r2SCAN meta-GGA gives Tl at infinite dilution in B2 YRh a heat of solution of Tl on Y's site of 0.17 eV, a heat of solution of Tl on Y's site at saturation of 0.31 eV, a change of volume by one atom of Tl on Y's site of -6.5 Å³ and a binding energy of Tl on Y's site with a vacancy of 0.24 eV.